Simulation summary

formula; space group; case; theory; remark; result
interstitial B at the coincidence interface of tetragonal MoSi2(110) with β-Si3N4(0001); -; areal solute density 1/0.53 nm⁻², commensurate 3:1 surface cells, θ = 29.9°, ε(Si3N4) = 3.1%, 2.8%; PBEsol; "not checked against measurements; an idealized interface, with no sites tried inside the Si3N4"; segregation energy from an interstitial site in bulk MoSi2 (negative if bound) (most stable site) -3.16 eV
α-quartz SiO2; P3221; C on Si's site next to interstitial Li, charge +1; r2SCAN; such values missed their lab check; "initial-state Si 2p binding-energy shift from the perfect crystal (mean over 2 atoms 3.6 Å from the defect's centre, the higher in value of 2 sorts there) 1.08 eV; initial-state Si 2p binding-energy shift from the perfect crystal (one atom 3.9 Å from the defect's centre) 1.17 eV"
a-InGaZnO4 obtained at a quenching rate of 3 K ps⁻¹; -; "O atom (bonded to 1 In, 1 Ga and 1 Zn; 3.38 Å from the defect) at an O vacancy holding two H (charge 0; as two H on metals; the missing O was bonded to 2 In and 1 Ga; nearest metals Ga at 1.9 Å, In at 2.0 Å, In at 2.5 Å, Zn at 3.1 Å and Ga at 3.4 Å)"; HSE06 on r²SCAN geometries; "such values missed their lab check; a learned potential made the glass"; quadrupole coupling C_Q of ¹⁷O 5.73 MHz
gas-phase DEA reaction RuCl2Br2 + e⁻ → RuCl2Br⁻ + Br; -; -; ωB97M-V//ωB97X-D3(BJ); not checked against measurements; thermochemical threshold energy at 0 K -2.05 eV
reaction Ti(N(CH3)2)2(NH2)Cl* → Ti(N(CH3)2)2(NH)Cl* + H* on N/Ti-terminated TiN(100); -; -; RPBE//rev-vdW-DF2; -; activation barrier from the adsorbed reactant 1.22 eV
pristine (101) facet of anatase TiO2; -; "surface Ti atom (bonded to 5 O, and to O of the adsorbate; 0.6 Å below the adsorbate-free surface's top heavy atom) beside intact adsorbed MoO2Cl2, coverage = 0.86/nm2"; r²SCAN ΔSCF on r²SCAN+rVV10 geometries; "its lab check passed, but had no case like this; partly dissociated, with a bond stretched by over 18%; less sure for a transition metal in a compound"; "core-level Ti 2p3/2 binding-energy shift (relative to the substrate's own line) 0.05 eV; initial-state part of the Ti 2p3/2 shift (relative to the substrate's own line) -0.08 eV; final-state (screening) part of the Ti 2p3/2 shift (relative to the substrate's own line) 0.13 eV"
La substituting for Hf at the 180° domain wall on (010) in ferroelectric orthorhombic (Pca2_1) Hf0.5Zr0.5O2; -; with the tetragonal pattern reversed and the polar layers in register, which is locally Pbca, cations ordered in planes that alternate along c, at +1% biaxial strain across the polar axis, charge -1, defect at (0, 0, 0) of the non-polar parent's cell, one defect per 53 Å² of wall, wall moving with oxygen crossing the cation plane; PBEsol on r²SCAN+rVV10 geometries; not checked against measurements; barrier for the same area of wall without the defect 0.762 eV
gaseous OsOCl3; -; name: trichlorooxoosmium; CCSD(T)//ωB97X-D3(BJ); not checked against measurements; "vertical ionization energy 9.44 eV; adiabatic ionization energy 9.27 eV; vertical electron affinity 2.99 eV; adiabatic electron affinity 3.34 eV; anion vertical detachment energy 3.42 eV"
amorphous InGaZnO_x (In/Ga/Zn molar ratio 2/1/3); -; "O atom (bonded to 2 In and 1 Zn; to 2 In and 2 Zn without the defect; 1.34 Å from the defect) at interstitial H (charge -1; as a hydroxyl; nearest metals Zn at 2.3 Å, Zn at 2.4 Å, Zn at 2.5 Å, In at 2.5 Å and Zn at 2.7 Å)"; LAK on r²SCAN geometries; "such values missed their lab check; a learned potential made the glass; it may ionize in a larger cell; metals trap two of the electrons, and in HSE06 such forms are almost never as stable as charge +1; includes a lasting rearrangement of the glass"; quadrupole coupling C_Q of ¹⁷O 3.33 MHz
amorphous InGaZnO_x (In/Ga/Zn molar ratio 3/1/1); -; "O atom (neighbours In at 2.10 Å (which has 5 O), In at 2.16 Å (4 O), In at 2.26 Å (6 O), In at 2.45 Å (6 O); 2.27 Å from the defect) at an O vacancy (charge +2; the missing O was bonded to 3 In; nearest metals In at 2.1 Å, In at 2.2 Å, In at 2.3 Å, In at 3.2 Å and In at 3.3 Å)"; LAK with a full core hole on r²SCAN geometries; "such values missed their lab check; a learned potential made the glass"; "shift of the onset of the O K-edge absorption (relative to the same atom without the defect) -0.53 eV; shift of the centroid of the O K-edge absorption (relative to the same atom without the defect) -0.03 eV"
a-Al2O3 with a surface OH coverage of 7.2 per nm²; -; "reaction [C5H7O2]* + Mo(PhEt)2 → [C5H7O2]Mo(PhEt)* + PhEt (Mo(PhEt)2 = bis(ethylbenzene)molybdenum) at a full inhibitor layer of acetylacetone (enol) (bound by Hacac + OH* → C5H7O2* + H2O; 3.6 per nm²), less one molecule per cell,, 1.11 nm² of surface per supercell"; r²SCAN+rVV10; "not checked against measurements; a lower path may exist; from a constrained structure, not a true saddle; one patch of a glass that a learned potential made; the slab has a lower form"; transition-state energy (relative to the separated reactants) 2.25 eV
surface reaction Al(N(CH3)2)I2(ads) → AlI2(ads) + N(CH3)2(ads) on Al3Sc(111), Al/Sc-terminated; -; -; rev-vdW-DF2; -; "Al-N distance in the transition state (breaking bond) 3.19 Å; magnitude of the transition state's imaginary frequency (rigid slab) 24 cm-1; net Bader charge on the adsorbate in the transition state -0.93 e; zero-point correction to the forward barrier -0.06 eV"
a-Ta2O5 with a surface OH coverage of 4.7 per nm²; -; "reaction O-H* + Ru(EtCp)2 → O-Ru(EtCp)* + EtCpH (Ru(EtCp)2 = bis(ethylcyclopentadienyl)ruthenium) at a full inhibitor layer of (dimethylamino)trimethylsilane (bound by SiMe3(NMe2) + H* → SiC3H9* + C2H7N; 3.9 per nm²), less one molecule per cell,, supercell area 1.27 nm², p_gas = 10 Pa"; transition-state theory on ωB97M-V//r²SCAN+rVV10; "not checked against measurements; one patch of a glass that a learned potential made; the slab has a lower form; with estimated vibrations"; "log10 of the reverse rate constant in s⁻¹ (250 °C) 6.8; Arrhenius activation energy of desorption of the gaseous product (250 °C) 0.69 eV; log10 of the rate constant of desorption of the gaseous product in s⁻¹ (250 °C) 13.0; log10 of the reaction probability per collision (250 °C) -25.4"
Mn at the Σ5 symmetric tilt grain boundary on the (310) plane with [001] tilt axis in fcc Cu; -; replacing copper 1.6 Å from the grain-boundary plane, one solute atom for every 0.81 nm²; r2SCAN; this method missed its lab check; segregation energy from a substitutional site in bulk Cu (negative if bound) -0.11 eV
the reaction Si2H6* → SiH3SiH2* + H* on Si-terminated hexagonal MoSi2(10-11); -; -; harmonic transition-state theory on RPBE//rev-vdW-DF2; "a bond is so stretched that an adsorbate may be little more than its pieces; the saddle is mainly another motion than the bond's breaking"; log10 of the backward rate constant in s⁻¹ (300 °C, per site at unit coverages) 5.1
the transition state of the gas-phase protolysis ScCp3 + HI → ScCp2I + CpH; -; singlet path; ωB97X-D3(BJ); -; "H-C distance (forming bond) 1.90 Å; H-C Mayer bond order (forming bond) 0.14"